Calculated properties

| crystal | space group | theory | interband ε2 (3 eV) | interband ε2 (5 eV) |
|---|---|---|---|---|
| BaNiIr2 | R-3m, rhombohedral | DFT-r2SCAN | 9.9 | 7.3 |